Computed values

Q: What does ωB97M-V//r²SCAN+rVV10 give for MeNH2 adsorbed on hydroxylated monoclinic HfO2(-111), with 2.3 terminal OH and 2.3 bridging OH per nm² (coverage 0.76 per nm², intact) (remark: not checked against measurements)?
A: The adsorption energy, negative when adsorption is favourable is -1.63 eV.

Q: What does RPBE on rescaled r²SCAN geometries give for the V_Au–N complex in Al₂Au (Fm3̄m, cubic) (remark: not checked against measurements)?
A: The base-10 logarithm of the number of vacancies per host atom needed to bind half of the nitrogen atoms at 100 °C is -27.4, the base-10 logarithm of the number of vacancies per host atom needed to bind half of the nitrogen atoms at 400 °C is -15.2 and the base-10 logarithm of the number of vacancies per host atom needed to bind half of the nitrogen atoms at 800 °C is -9.5.

Q: What does RPBE on rev-vdW-DF2 geometries give for one Cu atom on a free-standing 1H-TaS₂ monolayer with a top-bottom S vacancy pair at the closest possible separation (remark: the same calculation in r2SCAN+rVV10 missed its lab check)?
A: The adsorption energy at the most stable site, relative to the isolated atom (positive = bound) is 2.89 eV, the energy of the transition state for crossing the sheet, with the free atom as zero is -1.68 eV, the ΔE_min (ref. adatom on pristine sheet) is -0.44 eV and the transition-state energy for passing through the sheet, relative to an adatom on the pristine sheet is 0.77 eV.

Q: What does ωB97M-V//r²SCAN+rVV10 give for octafluorocyclobutane adsorbed on bare Si(100), with buckled dimers (p(2×2)) (coverage 0.85 per nm², reacted: split into C4F6 (unbound) and 2 × F (on Si), 2 C-F bonds opened) (remark: the same calculation in r2SCAN+rVV10 missed its lab check; other products may be lower)?
A: The reactive adsorption energy relative to the gas-phase molecule (negative = exothermic) is -4.61 eV.

Task: estimate the rev-vdW-DF2 result for gaseous Si5H8Cl4 (SMILES Cl[SiH2][Si]([SiH2]Cl)([SiH2]Cl)[SiH2]Cl) (from the crystal with space group I-4, 1 formula unit per primitive cell).
Answer: dipole moment 0.01 D, average Si–Cl bond length 2.078 Å and mean Si-Si bond length 2.344 Å

Task: estimate the scalar-relativistic MP2 result for a single gas-phase pair of neutral Sr and Xe atoms (head-on impact, CM-frame energies, lowest electronic state obtained) (remark: not checked against measurements).
Answer: classical turning point at 1000 eV 0.706 Å and classical turning point at 3000 eV 0.4969 Å

Q: What does ωB97M-V//r²SCAN+rVV10 give for the ligand transfer F* + AlCl3 → Cl* + AlFCl2, which hands Cl to a top Ga atom (originally bonded to 3 F and 2 O) on fluorine-passivated β-Ga₂O₃(010) with 11.6 fluorine atoms per nm² (1.37 nm² surface cell) (remark: r2SCAN+rVV10 missed its lab check on barriers; a higher saddle may lie on the way; the surface is metastable, as it has a lower form)?
A: The E_a from the adsorbed state is 0.73 eV, the E_TS relative to the separated reactants is -1.74 eV, the transition-state energy relative to the adsorbed products is 0.84 eV and the largest cumulative energy rise from any state to a later one on the reaction and desorption pathway is 1.97 eV.

Q: What does r²SCAN on r²SCAN+rVV10 geometries give for an N atom (in C12H33HfN4; bonded to 2 C and Hf; one of 3 alike) of reacted Hf(NEtMe)4 (turned into C12H33HfN4 (with H from the slab, on O)) on amorphous SiO2 with 4.1 OH per nm² (coverage 0.69 per nm²) (remark: one small patch, and a learned potential made the glass; the surface is metastable, as it has a lower form; other products may be lower)?
A: The atoms-in-molecules (AIM) charge on N in the ground state is -1.30 e, the net Bader charge of the core-ionized nitrogen atom, core-hole charge included is -1.20 e, the Bader electron gain ΔN of the adsorbate in response to core ionization (overestimates the transferred charge) is 0.08 and the range of initial-state N 1s core-level shifts among like atoms (max − min) is 0.21 eV.

Q: What does ωB97M-V//ωB97X-D3(BJ) give for the gas-phase unimolecular decomposition of the CHF₂CF₂ cation to the CHF₂ cation and neutral CF₂ (parent molecule: 1,1,2,2-tetrafluoroethyl radical) (remark: not checked against measurements)?
A: The energy of dissociation at 0 K is 2.07 eV.

Task: estimate the r2SCAN result for N on O's site in amorphous In-Ga-Zn oxide (In:Ga:Zn = 1:4:1) (charge +1, as N bonded to an O, with O bonded to Ga at 1.86 Å, Ga at 2.06 Å, and N bonded to Ga at 1.88 Å, Ga at 1.93 Å, Ga at 1.99 Å) (remark: a learned potential made the glass).
Answer: O–N bond distance 1.528 Å, highest harmonic wavenumber of the defect with the host atoms frozen 864 1/cm, Bader effective charge of that O -0.89 e and Bader effective charge of that N -0.96 e

Task: estimate the r²SCAN ΔSCF on r²SCAN+rVV10 geometries result for an N atom (bonded to 2 C and Si) of intact adsorbed SiMe3(NMe2) on Ir(111), with a quarter layer of O in fcc hollows (2×2) (coverage 0.98 per nm²) (remark: not checked against measurements; at best metastable, as a reacted form is lower).
Answer: N 1s core-level shift vs. N bound to 2 C and Si in gas-phase DMATMS after adding the work function of the adsorbate-free surface 0.07 eV, initial-state shift ΔE_init(N 1s) relative to N bonded to 2 C and Si in a free SiMe3(NMe2) molecule, corrected by adding the work function of the slab without adsorbate 2.67 eV and N 1s final-state shift relative to N bonded to 2 C and Si in gas-phase DMATMS (vacuum-referenced by adding the adsorbate-free surface's work function) -2.60 eV

Task: estimate the r2SCAN result for diffusion of interstitial H in Mo₃Si (Pm3̄n, cubic) (at the highest-energy saddle point for 3D diffusion, H coordinated by 1 Si and 2 Mo) (remark: rough, from a coarse k-mesh).
Answer: Ω_rel 3.1 Å^3

Task: estimate the PBE0-D3(BJ) result for the gas-phase reaction Ti(NiPr2)4 → Ti(NHiPr)(NiPr2)3 + propene.
Answer: size of the imaginary frequency along the reaction coordinate at the transition state 877 1/cm, C···H separation in the TS structure for the bond undergoing scission 1.685 Å, N···C separation in the TS structure for the bond undergoing scission 1.566 Å and forming N-H bond length in the transition state 1.139 Å

Q: What does r²SCAN+rVV10//rev-vdW-DF2 give for MoO(OH)Br₂ on β-Mo₂N(001) with both Mo and N atoms in the terminating layer (remark: the same calculation in rev-vdW-DF2 missed its lab check)?
A: The formation energy relative to Mo(s), HBr(g), H₂O(g) and H₂(g) is -6.30 eV.

Task: estimate the rev-vdW-DF2 result for a bilayer of WSSe (Se-W-S from the bottom) on WSSe (S-W-Se from the bottom) in AbA AbA stacking (stacking written from the bottom layer up, anion sites capitalized) (remark: not checked against measurements; sensitive to the choice of valence shells).
Answer: relative energy with respect to AbA BcB stacking 65.40 meV per unit cell and interlayer spacing d (between the facing atomic planes) 3.803 Å

Task: estimate the ωB97M-V//ωB97X-D3(BJ) result for gaseous SiHF2Cl (name: chlorodifluorosilane) (remark: the ion is at best metastable).
Answer: EA (adiabatic) -0.19 eV